We ran PET-OMat-S (machine-learned potential) on Zn_Li in AuLi₂P in P6₃/mmc (substituted fraction x = 1/16) and found that its substitution energy is 1.38 eV.